Computed values

We ran rev-vdW-DF2 on the band of the Si-O stretch of OH bonded to Hf and Si (one mode per cell) at the reacting site after the step Ta-O-H* + HfCl4 → Ta-O-HfCl3* + HCl (earlier: TaCl5 binds at O-H and loses Cl as HCl, then H2O replaces the grafted group's Cl with OH, releasing HCl (four times)) on α-cristobalite SiO2(101) with 4.9 single silanols per nm² (1.6 nm² cell) (remark: the product may have lower forms) and found that its average length of the bonds undergoing the stretching vibration is 1.677 Å.